According to r2SCAN+rVV10, Y2Bi2O [C2/m] has a total magnetic moment per atom of 0.00 Bohr magnetons per atom.
At the r²SCAN level, ZnMo2O7 [P21] shows a total magnetic moment per atom of 0.00 Bohr magnetons per atom.
At the r²SCAN level, triclinic Bi₆FeNb₃O₁₈ [P1] shows a total magnetic moment per atom of 0.00 Bohr magnetons per atom.
At the r²SCAN level, monoclinic Dy₃CS₂ [C2/m] (remark: 4f moments left out) shows a total magnetic moment per atom of 0.00 Bohr magnetons per atom.
According to r²SCAN, orthorhombic TiTa₃B₄ [Pmm2] has a total magnetic moment per atom of 0.00 Bohr magnetons per atom.
According to rev-vdW-DF2, orthorhombic ZrBi [Cmcm] has a total magnetic moment per atom of 0.00 Bohr magnetons per atom.
At the r²SCAN level, Ca2BeN2 [I4/mmm] shows a total magnetic moment per atom of 0.00 Bohr magnetons per atom.
At the r²SCAN level, AlTi7N8 [Fm-3m] shows a total magnetic moment per atom of 0.00 Bohr magnetons per atom.